Computed values

crystal, space group, case, method, mean atomic volume [A^3/atom]
orthorhombic ordered Sn₀.₇₅Si₀.₂₅, Imm2, at a pressure of 1.5 GPa, SevenNet-l3i5+D3(BJ) (machine-learned potential), 29.7
LaCuAuSn2, I-4m2, -, PBEsol, 22.6
orthorhombic ordered Mo₂Si₀.₅Ge₀.₅, Pmc2₁, -, PBEsol, 14.7
tetragonal Ru₂NiGeSi₂, P4/mmm, -, PBEsol, 12.3
Pb3ZrTi2O9, P4/mmm, -, r2SCAN, 13.0
cubic Lu₆Al₂O, Fm-3m, -, r2SCAN, 22.1
monoclinic C₅H₈S₃, C2/c, -, HSE06+D3, 12.2
tetragonal TiMoCo₃Pt₃, P-4m2, biaxially strained by -0.75% in the (001) plane, PBEsol, 13.1